- cubic Br6Rb2Tc (space group Fm-3m): r2SCAN+SOC magnetic anisotropy constant 0.0014 MJ/m³, magnetic anisotropy energy 0.0025 meV per magnetic atom